1. amorphous In-Ga-Zn oxide (In:Ga:Zn = 3:2:1), In atom (bonded to 5 O at 2.08 to 2.24 Å), defect-free, quenched sample 6: r2SCAN with semicore states (remark: such values missed their lab check, which had only other elements; a learned potential made the glass) indium-115 quadrupolar coupling C_Q -126 MHz
2. H₂O* → OH* + H* on a RuSi(110) slab (CsCl type, Ru/Si-terminated) with a preadsorbed O coverage of 13.4 nm⁻², surface cell area 0.97 nm²: rev-vdW-DF2 (remark: this method missed its lab check on clean surfaces' barriers; the surface itself rearranges; the layer has a lower arrangement that the search missed; the layer rearranges into a higher form than its reference, and a lower one may exist; may include a further rebuilding of the surface) E_TS − E_IS, with the adsorbed reactant as initial state 1.14 eV
3. zinc-blende CdTe [F-43m], Au on Cd's site, charge -1, atom: Te with 1 Au at 2.75 Å and 3 Cd at 2.81 Å, 2.7 Å from the defect: r2SCAN ΔSCF (remark: such values missed their lab check, which had only other elements) Te 3d BE shift vs. pristine crystal -0.41 eV, Te 3d BE shift due to initial-state effects, relative to the perfect lattice -0.34 eV, final-state relaxation contribution to the Te 3d BE shift from the perfect-lattice value -0.07 eV
4. Sb substituting for Si at the coincidence interface of tetragonal MoSi₂(110) with Ru(0001), solute coverage 1 atom per 1.24 nm², 7:19 coincidence cell, 4.2° rotation, Ru strained 1.6% and 1.3%: DFT-r2SCAN (remark: not checked against measurements; an idealized interface, with no sites tried inside the Ru; the conductor would break within itself first) substitutional-solute segregation energy to the MoSi₂ fracture surface from bulk MoSi₂ (negative for favorable segregation) -2.59 eV
5. Co(acac)2(g) + CH₃(g) → Co(CH₃C(O)CHC(CH₂)O)(acac)(g) + CH₄(g), acac: acetylacetonate: ωB97M-V//ωB97X-D3(BJ) Eckart κ(T) for the highest transition state at T = 100 °C 7.2, Eckart κ(T) for the highest transition state at T = 200 °C 3.2, Eckart κ(T) for the highest transition state at T = 300 °C 2.2, Eckart κ(T) for the highest transition state at T = 400 °C 1.7
6. GaP, cadmium–cadmium complex (Cd_Ga–Cd_Ga), charge -1, spin 1/2, about C2v symmetry, nucleus: P with 4 Ga at 2.35 to 2.36 Å, 3.74 Å from the atom with the most spin, mean of 4 alike: PBEsol on HSE06 geometries (remark: the isotropic part lacks core polarization; in a test radical the isotropic part was over 25% off the all-electron value) ³¹P Fermi contact hyperfine constant 6.89 MHz, ³¹P dipolar HFC A_dip (A∥ = A_iso + 2A_dip) 7.45 MHz
7. t-HfO₂:Nd (P42/nmc) with 6.25% Nd on the cation sublattice and 1.56% charge-compensating V_O on the O sublattice, on a (111) polar-phase template at 0% epitaxial strain, in its own energetically favored orientation, one Hf₃₀Nd₂O₆₃ quasirandom configuration: HSE06 on r2SCAN+rVV10 geometries (remark: the same calculation in r2SCAN+rVV10 missed its lab check; the tetragonal cell is distorted, and is tetragonal only on average) ΔE relative to the polar Pca2_1 film 26.8 meV per formula unit
8. anatase (TiO₂), titanium-site copper (Cu_Ti), overall spin moment 3 μB when the defect charge is 0, 2 μB when it is -1: HISS (remark: the same atoms are lower as another defect; such values missed their lab check) lattice relaxation energy in charge state 0, starting from the relaxed structure of charge state -1 1.36 eV, electron–phonon coupling strength (Huang–Rhys factor) in charge state 0, from the geometry of charge state -1 31, effective vibrational energy ħΩ of the charge 0 state along the 0/-1 configuration coordinate 39 meV, lattice relaxation energy in charge state -1, starting from the relaxed structure of charge state 0 1.13 eV, electron–phonon coupling strength (Huang–Rhys factor) in charge state -1, from the geometry of charge state 0 25, effective vibrational energy ħΩ of the charge -1 state along the 0/-1 configuration coordinate 40 meV
9. amorphous In-Ga oxide (In:Ga = 1:1), O atom (neighbours Ga at 1.90 Å (which has 3 O), In at 2.16 Å (6 O), In at 2.20 Å (5 O); 4.43 Å from the defect) at an O vacancy holding one H (charge 0; as H on metal; the missing O was bonded to 1 In and 2 Ga; nearest metals Ga at 1.8 Å, In at 2.1 Å, Ga at 2.8 Å, In at 3.5 Å and Ga at 3.7 Å): LAK on r2SCAN geometries (remark: a learned potential made the glass; it may ionize in a larger cell; this form is never the stable one in HSE06) integrated s spin density within the atom's PAW sphere 0.007 electrons, atomic p spin population (PAW sphere) 0.063 electrons
10. the first transition state in the aqueous cleavage of the Si-O bond of Si-OH at a corner of the cube Si8O12, whose other corners bear H (a cluster model of SiO2) by OH⁻, 3 further explicit waters, etchant at 1 mol/L, associative path; at this point: Si-O forms and H transfer: ωB97M-V/SMD//B3LYP-D4 Wiberg bond index of the Si–O bond to the leaving group 0.77, net atomic charge of the silicon centre from intrinsic atomic orbitals 1.91 e, IAO atomic charge on the departing O atom -0.90 e, forming-bond Si–O Wiberg index 0.19
11. gaseous PBr, name: phosphorus monobromide: binary-encounter-Bethe (BEB) theory on Hartree-Fock orbitals with an ωB97M-V threshold (remark: this method missed its lab check) maximum total electron ionization cross section σ_max 7.82 Å²
12. O vacancy plus N close to the interface between SiO₂ and a polar face of Al₀.₂₅Ga₀.₇₅N, Al₀.₂₅Ga₀.₇₅N(0001) metal face/a-SiO₂ interface 1, 1.0 Å into the SiO₂: DFT-HSE06 (remark: one site in one model; this method missed its lab check) E_t − E_v (+2/+1), Al₀.₂₅Ga₀.₇₅N 0.63 eV, E_t − E_v (+1/0), Al₀.₂₅Ga₀.₇₅N 1.67 eV, E_t − E_v (0/-1), Al₀.₂₅Ga₀.₇₅N 2.64 eV